According to r2SCAN+rVV10, a wurtzite Al₀.₆₇Sc₀.₃₃N(0001) capacitor with short-circuited Mo(110) electrodes (8 cation planes thick, ordered alloy with zigzag chains of the rarer cation, bcc Mo strained to fit the film, abrupt single-domain model, with Sc in place of all the outermost cations at its top interface, polarized away from the top interface, planes counted from the interface that the polarization points away from) (remark: not checked against measurements) has a layer-averaged cation Bader charge (cation layer 1) of 1.73 e, a layer-averaged cation Bader charge (cation layer 2) of 2.19 e, a layer-averaged cation Bader charge (cation layer 3) of 2.22 e, a layer-averaged cation Bader charge (cation layer 4) of 2.22 e, a layer-averaged cation Bader charge (cation layer 5) of 2.22 e and a layer-averaged cation Bader charge (cation layer 6) of 2.22 e.

At the r2SCAN+rVV10 level, a shorted capacitor of polar (Pca21) Hf0.5Zr0.5O2 (001) between Zr-ended ZrB2(0001) electrodes (8 cation planes thick, ordered alloy, AlB2-type ZrB2 strained to fit the film, abrupt single-domain model, polarization counted from cubic fluorite, polarized from bottom to top, with one O moved from the film's outermost layer into the electrode at the top interface, one per 79 Å², neutral cell, planes counted from the interface that the polarization points away from) (remark: not checked against measurements; the moved atom left the layer that it was put in; the film became distorted at an interface) shows a layer-averaged cation Bader charge (cation layer 1) of 2.21 e, a layer-averaged cation Bader charge (cation layer 2) of 2.67 e, a layer-averaged cation Bader charge (cation layer 3) of 2.67 e, a layer-averaged cation Bader charge (cation layer 4) of 2.67 e, a layer-averaged cation Bader charge (cation layer 5) of 2.67 e and a layer-averaged cation Bader charge (cation layer 6) of 2.64 e.

According to r2SCAN+rVV10, a metal-ferroelectric-metal stack of (111)-oriented Pca2_1 Hf₀.₅Zr₀.₅O₂ and Ir(111) electrodes at zero bias (6 cation planes thick, ordered alloy, fcc Ir strained to fit the film, abrupt single-domain model, polarization counted from cubic fluorite, with 1/2 O added and 1/2 H added for each outermost cation at its top interface, polarized toward the top interface, planes counted from the interface that the polarization points away from) (remark: not checked against measurements) has a layer-averaged cation Bader charge (cation layer 1) of 2.61 e, a layer-averaged cation Bader charge (cation layer 2) of 2.67 e, a layer-averaged cation Bader charge (cation layer 3) of 2.67 e, a layer-averaged cation Bader charge (cation layer 4) of 2.67 e, a layer-averaged cation Bader charge (cation layer 5) of 2.67 e and a layer-averaged cation Bader charge (cation layer 6) of 2.63 e.

According to r2SCAN+rVV10, FE PbTiO₃ (tetragonal, P4mm, (001) orientation) between the O-terminated (110) faces of two IrO₂ electrodes shorted together (11 cation planes thick, ending in TiO2, rutile IrO2 strained to fit the film, abrupt single-domain model, planes counted from the interface that the polarization points away from) (remark: not checked against measurements; an electrode reconstructed) has a layer-averaged cation Bader charge (cation layer 1) of 2.24 e, a layer-averaged cation Bader charge (cation layer 2) of 1.43 e, a layer-averaged cation Bader charge (cation layer 3) of 2.28 e, a layer-averaged cation Bader charge (cation layer 4) of 1.43 e, a layer-averaged cation Bader charge (cation layer 5) of 2.29 e and a layer-averaged cation Bader charge (cation layer 6) of 1.43 e.